Computed values

crystal & symmetry & case & functional & remark & energy of substitution [eV] \\
\hline
SrCaRu2O6 & Amm2 & Cl substituting for O (site 2 of 4), 1 in 18 & r2SCAN+rVV10 & doubtful: it includes the strain energy of another functional's geometry & 2.69 \\